Relaxed structures from a DFT study of interstitial H near the interface of SiO2 on Si(001) (model 2)

They can include metastable forms and reference structures, such as a clean host or a free molecule. Learned potentials proposed many of the starting structures, and made any amorphous part.

A periodic cell (H13O168Si334, charge +1), relaxed in HSE06:
515
Lattice="12.1738 12.1738 0 -12.1738 12.1738 0 0.0833 -0.0539 29.9199" pbc="T T T"
H -0.072 8.158 0.073
H -0.071 20.333 0.073
Si -3.127 6.942 0.229
Si -3.126 19.117 0.229
Si -5.145 10.747 0.552
Si 7.03 10.745 0.551
Si 4.106 5.254 0.685
O -4.337 7.926 0.69
O 7.838 7.925 0.692
Si 4.107 17.426 0.686
Si -11.242 12.577 0.838
Si 0.931 12.578 0.841
O -3.578 5.571 0.957
O -3.577 17.745 0.954
Si -2.12 3.008 1.116
O 3.889 6.801 1.09
Si -1.03 7.747 1.111
Si -2.121 15.182 1.109
O 3.89 18.974 1.09
Si -1.029 19.921 1.112
Si 0.014 4.098 1.239
O -10.13 11.427 1.174
O 2.043 11.428 1.173
H -8.645 13.399 1.168
H 3.529 13.398 1.166
Si -7.259 13.929 1.245
Si 4.916 13.929 1.243
Si 0.013 16.271 1.238
Si -1.264 11.638 1.284
Si 10.911 11.638 1.285
O 2.986 9.099 1.91
O 2.986 21.272 1.91
Si -4.863 8.845 1.958
Si 7.312 8.845 1.96
Si -6.02 12.223 2.229
Si 6.155 12.223 2.227
Si 1.129 2.335 2.308
Si -3.44 4.589 2.257
Si 1.128 14.51 2.31
Si -3.44 16.762 2.254
Si 3.543 7.653 2.436
Si -7.434 15.932 2.382
Si 4.741 15.93 2.383
Si 3.544 19.826 2.435
Si -0.129 6.066 2.484
Si -1.182 9.648 2.483
Si -9.659 10.562 2.475
Si 2.514 10.562 2.474
Si -2.252 13.322 2.499
Si 9.924 13.321 2.502
Si -0.13 18.24 2.483
Si -1.181 21.822 2.486
Si -6.584 8.005 3.525
Si 5.589 8.006 3.526
Si -3.144 9.188 3.634
Si 9.03 9.189 3.636
Si -7.815 11.494 3.627
Si 4.359 11.494 3.625
Si -5.437 16.443 3.55
Si 6.737 16.442 3.552
Si 2.956 3.002 3.686
Si 1.792 6.675 3.715
Si -4.242 12.832 3.651
Si 7.932 12.832 3.651
Si 2.957 15.176 3.686
Si 1.792 18.847 3.713
Si -1.903 5.456 3.842
Si 0.635 10.217 3.841
Si -1.904 17.63 3.839
Si 0.636 22.391 3.843
Si -0.525 1.812 3.888
Si -0.527 13.986 3.887
Si -6.043 6.125 4.905
Si 6.13 6.124 4.905
Si -7.233 9.714 5.03
Si 4.94 9.716 5.03
Si -3.681 10.991 5.028
Si 8.493 10.993 5.031
Si -8.496 13.337 4.98
Si 3.681 13.336 4.979
Si -4.867 14.649 5.001
Si 7.309 14.648 5.002
Si 2.39 4.834 5.055
Si -2.538 7.351 5.055
Si 0.048 12.103 5.135
Si 2.39 17.008 5.056
Si -2.539 19.524 5.054
Si 0.049 24.277 5.138
Si -1.201 3.652 5.171
Si 1.221 8.425 5.179
Si -1.203 15.827 5.17
Si 1.222 20.597 5.178
Si 4.29 5.475 6.31
Si 4.291 17.65 6.309
Si -4.319 6.7 6.412
Si -0.675 7.884 6.439
Si -9.069 9.089 6.408
Si 3.104 9.091 6.409
Si -5.467 10.356 6.414
Si 6.705 10.359 6.415
Si -1.836 11.534 6.409
Si 10.337 11.537 6.412
Si -10.278 12.734 6.421
Si 1.897 12.732 6.417
Si -6.688 14.001 6.355
Si 5.488 14 6.355
Si -3.064 15.204 6.433
Si 9.112 15.202 6.435
Si -4.32 18.874 6.412
Si -0.675 20.056 6.437
Si 0.619 4.268 6.492
Si 0.617 16.442 6.492
Si 3.68 7.267 7.745
Si -6.08 12.183 7.738
Si 6.097 12.184 7.743
Si -7.293 15.831 7.718
Si 4.885 15.831 7.714
Si 3.682 19.44 7.746
Si 1.252 2.395 7.773
Si -3.671 4.87 7.766
Si -0.032 6.086 7.82
Si -4.894 8.525 7.774
Si 7.278 8.527 7.772
Si -1.235 9.723 7.785
Si -9.691 10.915 7.773
Si 2.484 10.916 7.776
Si -2.434 13.362 7.76
Si 9.741 13.364 7.769
Si 1.255 14.567 7.766
Si -3.674 17.044 7.768
Si -0.033 18.26 7.822
Si -1.237 21.897 7.781
Si -0.585 1.776 9.121
Si 3.069 3.033 9.116
Si 1.834 6.711 9.118
Si -6.709 7.911 9.132
Si 5.463 7.913 9.131
Si -3.063 9.112 9.128
Si 9.108 9.115 9.124
Si 0.623 10.328 9.114
Si -7.881 11.564 9.116
Si 4.293 11.569 9.12
Si -4.253 12.751 9.103
Si 7.922 12.751 9.114
Si -0.585 13.945 9.107
Si 3.071 15.208 9.108
Si -5.488 16.419 9.124
Si 6.689 16.42 9.122
Si 1.835 18.884 9.118
Si 0.621 22.499 9.108
Si -1.853 5.455 9.155
Si -1.858 17.631 9.157
Si -1.221 15.764 10.449
Si 2.447 17.042 10.446
Si -1.225 3.598 10.465
Si 2.44 4.872 10.452
Si -6.072 6.094 10.472
Si 6.099 6.097 10.473
Si -2.444 7.307 10.491
Si 1.228 8.53 10.503
Si -7.304 9.751 10.486
Si 4.873 9.753 10.486
Si -3.653 10.941 10.482
Si 8.527 10.937 10.49
Si 0.019 12.13 10.502
Si -8.507 13.368 10.483
Si 3.671 13.376 10.484
Si -4.883 14.556 10.453
Si 7.293 14.562 10.458
Si -2.45 19.49 10.49
Si 1.227 20.704 10.5
Si 0.019 24.297 10.5
Si 0.607 4.25 11.791
Si 4.272 5.478 11.809
Si -4.261 6.722 11.848
Si -5.478 10.36 11.836
Si 6.694 10.361 11.84
Si -6.684 13.946 11.849
Si -3.047 15.117 11.79
Si 9.121 15.128 11.807
Si 0.607 16.418 11.771
Si 4.276 17.649 11.806
Si -0.627 20.107 11.845
Si -0.623 7.931 11.85
Si -9.129 9.18 11.858
Si 3.046 9.187 11.858
Si -1.818 11.503 11.854
Si 10.366 11.495 11.863
Si -10.315 12.719 11.858
Si 1.857 12.743 11.859
Si 5.488 13.967 11.854
Si -4.268 18.903 11.851
Si 1.24 2.417 13.113
Si -3.671 4.814 13.082
Si -0.043 6.07 13.141
Si 3.692 7.337 13.133
Si 1.248 14.613 13.125
Si -7.269 15.816 13.143
Si -3.646 16.987 13.053
Si -0.04 18.236 13.109
Si 3.689 19.502 13.125
Si -4.824 8.592 13.209
Si 7.347 8.6 13.229
Si 6.045 12.132 13.245
Si -2.468 13.301 13.201
Si 9.712 13.301 13.198
Si 4.908 15.827 13.163
Si -1.212 9.719 13.297
Si -9.742 10.933 13.34
Si 2.43 10.948 13.328
Si -6.141 12.115 13.256
Si -1.189 21.89 13.311
Si -0.576 1.781 14.436
Si 1.821 6.748 14.389
Si -0.58 13.97 14.429
Si -9.085 15.159 14.449
Si -1.886 17.583 14.437
Si 1.805 18.907 14.361
Si -1.901 5.411 14.457
Si -6.657 7.946 14.493
Si 5.502 7.958 14.525
Si 3.081 15.212 14.478
Si -5.406 16.402 14.464
Si 6.745 16.427 14.519
Si -4.306 12.677 14.59
Si 7.876 12.687 14.589
Si -3.043 9.16 14.693
Si 9.144 9.162 14.694
Si 0.574 10.381 14.72
Si -7.904 11.479 14.741
Si 4.264 11.534 14.715
Si 0.602 22.508 14.756
Si 2.517 4.916 15.626
Si 2.545 17.152 15.668
Si -5.74 18.347 15.732
Si -1.209 3.58 15.765
Si -5.824 6.19 15.795
Si -2.786 7.098 15.847
Si -4.773 14.61 15.835
Si 7.4 14.605 15.847
Si -1.203 15.765 15.766
Si -2.735 19.276 15.832
Si 1.064 8.379 15.933
Si 3.661 13.469 15.95
Si -0.026 0.132 15.999
Si -0.036 12.328 15.998
Si -8.508 13.436 15.952
Si 1.166 20.511 15.958
Si -7.312 9.545 16.102
Si 4.899 9.637 16.096
Si 8.499 10.982 16.142
Si -3.696 10.968 16.152
O -4.31 6.642 16.413
O -4.27 18.801 16.396
Si 0.61 4.454 16.932
Si 4.378 5.67 16.889
Si 0.616 16.649 16.925
Si 4.225 18.196 17.004
Si -0.726 7.261 17.128
Si -0.674 19.449 17.109
H 3.744 7.099 17.22
Si -2.08 12.438 17.229
Si 10.109 12.44 17.236
Si -6.59 14.099 17.182
Si 5.562 14.16 17.19
Si -2.826 14.765 17.171
Si 9.349 14.761 17.181
Si 3.045 8.621 17.272
Si -10.388 13.074 17.328
Si 1.785 13.087 17.323
Si 3.212 20.378 17.27
O -0.019 5.85 17.543
Si -5.425 9.906 17.535
Si 6.765 9.981 17.553
O -0.047 18.015 17.573
O -6.071 12.91 18.14
O 5.32 15.514 18.054
H 2.155 11.949 18.205
H -10.019 11.953 18.224
O -6.842 15.355 18.195
O 5.994 13.022 18.255
Si 1.443 2.976 18.504
O -0.849 8.018 18.546
Si 1.456 15.175 18.496
O -0.855 20.234 18.507
O -3.039 3.351 18.64
O -3.065 15.522 18.63
Si 4.288 4.277 18.744
Si 4.267 16.572 18.679
O 2.942 8.62 18.887
O 3 20.668 18.875
O 2.874 3.566 19.049
Si -6.138 11.558 19.008
Si 6.014 11.618 19.033
O 2.895 15.765 18.998
O -2.223 10.144 19.132
O 9.925 10.154 19.154
Si 7.276 8.386 19.339
O 6.249 7.11 19.448
O -3.341 7.846 19.444
Si -4.898 8.367 19.35
Si -1.673 11.643 19.383
Si 10.495 11.648 19.396
O -3.347 20.029 19.422
O -5.915 7.096 19.496
Si -1.927 20.807 19.542
Si -1.928 8.628 19.558
O -7.638 11.418 19.613
O 4.526 11.36 19.631
O 0.448 2.929 19.775
O -0.106 11.692 19.843
O 0.482 15.119 19.786
O -0.115 23.867 19.856
O 4.848 4.943 20.09
O 4.856 17.103 20.084
O -5.102 11.676 20.248
Si -3.279 15.369 20.233
Si 8.9 15.374 20.242
O 7.055 11.697 20.27
Si 2.922 8.363 20.509
O -4.277 14.134 20.509
O 7.892 14.145 20.501
Si 2.946 20.495 20.486
Si 5.38 6.372 20.621
H -5.137 9.197 20.552
H 7.024 9.189 20.556
O -2.526 12.218 20.631
O 9.639 12.23 20.64
Si 5.375 18.521 20.65
O -9.848 12.197 20.793
O 2.323 12.203 20.796
O 4.068 7.289 20.916
O 1.437 7.922 20.941
O -1.859 15.061 20.928
O 1.45 20.093 20.94
O -1.866 2.875 20.957
O -3.93 4.49 20.971
O -1.199 8.663 20.985
Si -8.514 11.28 20.961
Si 3.653 11.289 20.987
Si -4.048 12.618 21.019
Si 8.12 12.638 21.03
O -3.944 16.658 20.96
O 4.075 19.435 20.986
O -1.194 20.819 20.966
Si -0.283 2.754 21.197
O -8.908 9.738 21.171
O 3.244 9.751 21.234
Si -11.421 12.106 21.175
Si 0.746 12.112 21.169
Si -0.279 14.938 21.189
Si 0.021 7.915 21.738
Si 0.033 20.082 21.723
O 0.18 1.319 21.766
O -0.449 6.38 21.82
O 0.167 13.495 21.756
O -0.441 18.546 21.81
O -5.868 5.975 21.928
O -5.861 18.182 21.897
O -7.63 11.718 22.228
O 4.547 11.744 22.236
O 0.123 3.861 22.279
O 0.634 10.988 22.293
O 0.109 16.028 22.293
Si -4.839 16.966 22.291
Si 7.344 16.952 22.304
O 0.642 23.157 22.299
H -4.225 12.485 22.465
H 7.948 12.514 22.478
O -5.612 15.609 22.74
O 6.596 15.58 22.752
Si -0.166 5.284 22.96
Si -0.169 17.46 22.96
O 0.125 8.644 23.185
O 0.119 20.809 23.174
O -3.921 5.217 23.575
Si 0.047 10.22 23.569
O -3.93 17.398 23.562
Si 0.051 22.381 23.568
O 1.146 5.776 23.735
O -7.2 13.745 23.738
O 1.142 17.947 23.739
O -1.464 10.748 23.805
O 10.715 10.741 23.808
Si -7.57 12.181 23.769
Si 4.606 12.19 23.784
O 4.976 13.752 23.767
O -1.365 5.294 24.02
O -1.375 17.483 24.014
Si -6.071 14.827 24.086
Si 6.118 14.823 24.104
O -9.017 11.917 24.437
O 3.157 11.921 24.443
Si -2.755 4.791 24.623
O -6.45 11.396 24.609
O 5.724 11.39 24.612
Si -2.763 16.977 24.615
O -2.627 3.18 24.749
O -2.634 15.367 24.748
O -3.965 10.635 24.794
O 8.21 10.629 24.791
O 7.333 14.042 24.848
O -4.845 14.055 24.822
O 0.973 10.51 24.866
O 0.978 22.667 24.866
O 3.224 5.234 25.036
O 5.6 6.354 24.965
O -5.852 8.881 24.971
O 6.321 8.876 24.968
Si -2.45 11.104 25.038
Si 9.727 11.095 25.04
O 3.225 17.392 25.034
O 5.591 18.538 24.966
O -6.711 15.92 25.072
O 5.484 15.932 25.075
Si 1.641 5.407 25.213
O -2.523 12.722 25.219
O 9.657 12.711 25.228
Si 1.643 17.575 25.213
Si -5.45 10.393 25.359
Si 6.727 10.388 25.359
Si -3.346 14.1 25.447
Si 4.733 5.101 25.507
Si -9.785 10.985 25.501
Si 2.385 10.991 25.505
Si 8.837 14.091 25.457
Si 4.735 17.277 25.506
O 0.967 3.984 25.638
O 0.964 16.156 25.64
Si -6.137 7.604 25.897
Si 6.033 7.601 25.896
O -8.866 9.719 25.905
O 3.298 9.719 25.903
O -2.989 5.468 26.077
O -3.002 17.654 26.068
O 1.26 6.627 26.209
O -1.86 10.205 26.241
O 10.311 10.19 26.241
O 1.269 18.796 26.212
O -9.271 14.632 26.564
O 2.9 14.625 26.568
O -4.81 7.241 26.741
Si 1.373 2.915 26.792
O 7.354 7.246 26.753
Si 1.372 15.087 26.794
O 0.443 1.566 26.855
O -7.328 7.911 26.941
O 4.832 7.906 26.929
O -10.039 11.768 26.886
O 2.135 11.769 26.893
O 0.44 13.739 26.857
O 6.655 10.548 26.986
O -5.523 10.554 26.986
O -3.409 14.39 27.032
O 8.783 14.391 27.039
O 4.732 5.152 27.121
O 4.73 17.327 27.121
H -8.56 14.804 27.186
H 3.614 14.811 27.183
Si -3.91 6.021 27.288
Si -8.45 9 27.302
Si 3.718 8.999 27.298
Si -3.914 18.2 27.289
O -0.164 8.511 27.511
O -0.158 20.682 27.513
Si 1.078 7.436 27.6
Si -1.05 9.884 27.588
Si 1.085 19.607 27.601
Si -1.047 22.053 27.588
Si -11.277 12.408 27.691
Si 0.896 12.41 27.697
O -4.878 16.981 27.77
O 7.295 16.98 27.769
O 2.413 8.298 27.939
O -0.167 11.211 27.878
O 2.419 20.47 27.939
O -0.168 23.385 27.87
O -6.758 15.087 28.102
O 5.416 15.085 28.099
O 1.159 3.697 28.172
O 1.161 15.871 28.173
Si -6.411 16.676 28.163
Si 5.762 16.675 28.16
O -7.758 10.045 28.339
O 4.418 10.041 28.334
O -6.693 12.463 28.294
O 5.484 12.459 28.291
Si -6.351 10.867 28.371
Si 5.825 10.863 28.37
O -3.045 6.581 28.543
O -2.887 12.333 28.528
O 9.289 12.33 28.532
Si -3.307 13.895 28.55
O -3.044 18.757 28.541
Si 8.871 13.892 28.556
O 0.907 6.283 28.742
O 0.911 18.457 28.745
O -2.173 9.795 28.775
O -2.168 21.966 28.777
Si -6.324 13.843 29.059
Si 5.851 13.841 29.055
O -10.902 12.904 29.189
O 1.271 12.909 29.193
Si 1.301 4.799 29.32
O -4.731 13.983 29.299
O 7.443 13.982 29.297
Si 1.303 16.972 29.321
O -2.319 2.651 29.43
O -2.321 14.828 29.422
Si -2.781 11.096 29.605
Si 9.395 11.092 29.607
O -6.698 17.295 29.617
O 5.477 17.292 29.616
O 2.862 4.747 29.798
O 2.863 16.917 29.801
